Calculated properties

## CuNiP6 [No. 201], (110) surface plane
r²SCAN results
remark: on the first side of (110), S next to Ni, H to P
dissociation barrier of adsorbed H2S (r2SCAN): 0.19 eV
ETS(H2S dissociation, r²SCAN): -0.42 eV